c-indium oxide, lithium incorporated on the indium sublattice, charge -2, C2 symmetry / r2SCAN meta-GGA / mean distance from Li to 2 O neighbours (for the defect's Li) 2.045 Å / net spin moment 0 μB
monoclinic hafnium oxide [P21/c], lithium interstitial, charge +1, C1 symmetry / r2SCAN meta-GGA / mean distance from Li to 2 O neighbours (for the defect's Li) 1.839 Å / net spin moment 0 μB